DFT results

[SOGGA] Mn2AlSi (I4/mmm), (100) surface, 5.6 Å film: E_vac − EF = 4.54 eV